Calculated properties

Fe6GaGe (P-6m2), -2% biaxial strain parallel to (0001) by PBEsol → DOS near EF (about ±0.2 eV) 0.780 states/eV per atom, spin polarization around the Fermi energy 0.64 %, max. atomic spin moment ms 2.054 Bohr magnetons, energy difference ΔE with respect to the unstrained lattice 12.25 meV/atom, average in-plane stress (tensile positive) -8.335 GPa
BaAu (Pnma), -0.75% [010] uniaxial strain by r2SCAN → DOS near EF (about ±0.2 eV) 0.632 states/eV per atom, energy difference ΔE with respect to the unstrained lattice 0.098 meV/atom, stress along the uniaxial loading direction (positive for tension) -0.164 GPa
Hf6CoS2 (P-62m) by r²SCAN+rVV10 → DOS near EF (about ±0.2 eV) 0.479 states/eV per atom
Ba2IrO4 (I4/mmm), +1% biaxial strain parallel to (001) by HISS+SOC → DOS near EF (about ±0.2 eV) 0.190 states/eV per atom, energy difference ΔE with respect to the unstrained lattice 2.939 meV/atom, average in-plane stress (tensile positive) 2.983 GPa
YZnSn2 (P4/nmm), +1.2% [100] uniaxial strain by r2SCAN → DOS near EF (about ±0.2 eV) 0.375 states/eV per atom, energy difference ΔE with respect to the unstrained lattice 0.869 meV/atom, stress along the uniaxial loading direction (positive for tension) 1.087 GPa
Al4NbGa3 (I4/mmm), at the lattice parameters of Zr4NbGa3 by PBEsol → DOS near EF (about ±0.2 eV) 0.524 states/eV per atom
In4NSb3 (Pmm2) by HSE06 → DOS near EF (about ±0.2 eV) 0.081 states/eV per atom
sudovikovite (PtSe2), +0.75% biaxial strain parallel to (0001) by LDA (remark: doubtful: it relaxed to a cell whose proportions differ from the given one's by over 8%) → DOS near EF (about ±0.2 eV) 0.275 states/eV per atom, average Fermi velocity 4.950 10⁵ m/s, energy difference ΔE with respect to the unstrained lattice 1.341 meV/atom, average in-plane stress (tensile positive) 1.568 GPa